Computed values

Q: What does DFT (r2SCAN) give for AgRhS2 (R-3m)?
A: The bulk over shear modulus is 3.89, the longitudinal sound speed is 4.73 km/s, the transverse sound speed is 2.07 km/s, the mean sound speed is 2.34 km/s, the Debye temperature is 259 K and the minimum lattice thermal conductivity is 0.69 W/(m K).

Q: What does DFT (r2SCAN) give for ZrNiRhGa (I-4m2)?
A: The interband ε2 (3 eV) is 15 and the interband ε2 (5 eV) is 13.

Q: What does DFT (r2SCAN) give for CuCrGeS4 (Imma)?
A: The electron mass (along c) is 0.57 m_e, the electron mass (along b) is 0.74 m_e and the electron mass (along a) is 0.96 m_e.

Q: What does DFT (r2SCAN) give for Nb5Cu (Cmmm)?
A: The plasma frequency is 5.26 eV, the rms Fermi velocity is 4.15 ×10⁵ m/s, the resistivity times mean free path is 7.95 ×10⁻¹⁶ Ω m², the lowest plasma frequency is 4.90 eV, the highest plasma frequency is 5.86 eV and the resistivity times mean free path along best axis is 6.35 ×10⁻¹⁶ Ω m².

Task: estimate the DFT (r2SCAN) result for Ba5Au2Ga (I4/mcm).
Answer: states at the Fermi level per eV per atom of its element (Ba 5d) 0.82, states at the Fermi level per eV per atom of its element (Au 5d) 0.039, states at the Fermi level per eV per atom of its element (Ga 4s) 0.023 and states at the Fermi level per eV per atom of its element (Ga 4p) 1.19

Task: estimate the r2SCAN+rVV10 result for C14H9CuN6S (Ama2).
Answer: volume 10.6 Å³/atom

Task: estimate the DFT (r2SCAN) result for Sc3Rh2IrSn3 (P-62m).
Answer: interband ε2 (3 eV) 16 and interband ε2 (5 eV) 10

Task: estimate the r2SCAN+rVV10 result for KTl2InBr4 (P2/m).
Answer: field gradient Vzz (K) 0.073 ×10²¹ V/m², field gradient's asymmetry (K) 0.42, quadrupole coupling size (K) 0.106 MHz, highest NQR line (K) 0.054 MHz, field gradient Vzz (In) -0.28 ×10²¹ V/m² and field gradient's asymmetry (In) 0.35

Task: estimate the DFT (r2SCAN) result for Pd3GeAs (Pmc2_1).
Answer: volume 17.7 Å³/atom

Task: estimate the r2SCAN+rVV10 result for CrGeTe3 (R-3).
Answer: field gradient Vzz (Cr) -0.163 ×10²¹ V/m², field gradient's asymmetry (Cr) 0.00, quadrupole coupling size (Cr) 0.589 MHz, highest NQR line (Cr) 0.295 MHz, field gradient Vzz (Ge) -5.76 ×10²¹ V/m² and field gradient's asymmetry (Ge) 0.00

Task: estimate the r2SCAN+rVV10 result for BaP2S6 (C2/c).
Answer: mean electron mass 1.30 m_e

Task: estimate the DFT (r2SCAN) result for CaMg11Rh (C2/m).
Answer: energy of formation -0.12 eV/atom

Q: What does r2SCAN+U give for Sr3BiFe2O9 (P-3m1)?
A: The volume is 12.7 Å³/atom.

Task: estimate the r2SCAN+rVV10 shifted to the HSE06 gap result for NaDyIn2Cl6 (R3).
Answer: refractive index at long wavelengths 1.91, electronic permittivity 3.63, refractive index at 589 nm 1.97, birefringence at long wavelengths 0.014, birefringence at 589 nm 0.014 and Abbe number 21

Task: estimate the DFT (r2SCAN) result for Ru2CrGa (P4/mmm).
Answer: bulk modulus 238 GPa

Q: What does DFT (r2SCAN) give for SmCo3Ga2 (P6/mmm)?
A: The largest spin moment within a sphere without 4f moments is 1.85 μB.

Task: estimate the DFT (r2SCAN) result for Sc2MgRh4Ga (P4/mmm).
Answer: electrons per atom (filled shells, Ga 4p) 2.3 and band centre from the Fermi level (filled shells, Ga 4p) -3.36 eV

Q: What does r2SCAN+rVV10 give for Ba4Se3Cl (I4/mmm)?
A: The resistivity times mean free path along worst axis is 45.5 ×10⁻¹⁶ Ω m².

Q: What does r2SCAN+rVV10 shifted to the HSE06 gap give for Rb2HoTmS4 (P2/m)?
A: The refractive index at 589 nm (perpendicular to the ab plane) is 2.18, the refractive index at 589 nm (along b) is 2.28 and the refractive index at 589 nm (along a) is 2.28.

Q: What does DFT (r2SCAN) give for RbCd(CO3)F (P-6c2)?
A: The shear modulus is 19.1 GPa, the Young's modulus is 50.7 GPa, the Poisson ratio is 0.33, the density is 4.29 g/cm³, the hydrostatic bulk modulus is 48.4 GPa and the universal anisotropy index is 0.32.

Task: estimate the r2SCAN+rVV10 result for La4SbAs2P (P2/m).
Answer: field gradient Vzz (Sb) -0.75 ×10²¹ V/m², field gradient's asymmetry (Sb) 0.69, quadrupole coupling size (Sb) 9.79 MHz, highest NQR line (Sb) 2.72 MHz, field gradient Vzz (P) 0.18 ×10²¹ V/m² and field gradient's asymmetry (P) 0.69

Task: estimate the DFT (r2SCAN) result for La2Ag4InSn3 (P-4m2) (remark: metallic, and in good metals electrons carry most of the heat).
Answer: bulk over shear modulus 2.65, longitudinal sound speed 3.70 km/s, transverse sound speed 1.85 km/s, mean sound speed 2.08 km/s, Debye temperature 213 K and minimum lattice thermal conductivity 0.49 W/(m K)

Q: What does r2SCAN shifted to the HSE06 gap give for LiZnBO3 (P-1)?
A: The refractive index at long wavelengths is 1.67, the electronic permittivity is 2.78, the refractive index at 589 nm is 1.68, the birefringence at long wavelengths is 0.071, the birefringence at 589 nm is 0.073 and the Abbe number is 63.

Q: What does DFT (r2SCAN) give for Sc2Rh (Fd-3m)?
A: The absorption of a small sphere in water (400 to 700 nm) is 14 μm²/μm³ and the absorption of a small sphere in water (700 to 1350 nm) is 4.9 μm²/μm³.

Q: What does DFT (r2SCAN) give for Sc2ZrIr3 (P4/mmm)?
A: The permittivity at 633 nm (ε1) is -4.8 and the permittivity at 633 nm (ε2) is 17.

Q: What does DFT (r2SCAN) give for Zr2NbAu (P4/mmm)?
A: The unscreened plasma energy of free electrons is 5.14 eV, the least unscreened plasma energy over polarisations is 4.72 eV, the lowest plasmon is 10.87 eV, the plasmonic quality −ε1/ε2 at 633 nm is 0.27, the sunlight absorbed by an opaque piece is 37 % and the daylight through a 10 nm film is 24 %.

Task: estimate the DFT (r2SCAN) result for Hf6Sn2B (P-62m).
Answer: states at Fermi level with spin-orbit coupling 0.42 per eV per atom

Task: estimate the DFT (r2SCAN) result for Sr3Np2PuN6 (C2/m).
Answer: site moments (Np) 2.58 μB and site moments (Pu) 3.96 μB

Task: estimate the DFT (r2SCAN) result for ScSbO4 (I4_1md).
Answer: energy above hull 23 meV/atom, cohesive energy 5.52 eV/atom, density 5.39 g/cm³ and formation energy with spin-orbit coupling -2.526 eV/atom

Q: What does DFT (r2SCAN) give for YNi4Sn (Cmmm)?
A: The energy of formation is -0.36 eV/atom.

Task: estimate the DFT (r2SCAN) result for SrPd4Bi2 (P42/mnm).
Answer: volume 21.4 Å³/atom

Task: estimate the r2SCAN+rVV10 result for Cs2TiBr4Cl2 (C2/m).
Answer: mean electron mass 4.50 m_e